Computed values

gaseous [Mo(OMe)4]2 / ωB97M-V//PBE0-D3(BJ) (remark: spin-contaminated; a ground state's spin is unsure) / energy of the quintet relative to the singlet: 4.9 kJ/mol
gaseous Co(OAc)3 / r²SCAN-D4//PBE0-D3(BJ) / energy of the quintet relative to the singlet: 73.8 kJ/mol / relative energy of the triplet state (singlet = 0): 58.8 kJ/mol